{"formula": "BeHg3S2Te2", "sg": "Cmm2", "xc": "HISS+SOC", "remark": "doubtful: the cell and its end members may not have kept one structure", "ΔE_mix vs. P-43m BeHg3Te4 and P-43m BeHg3S4 [meV atom⁻¹]": 40.28}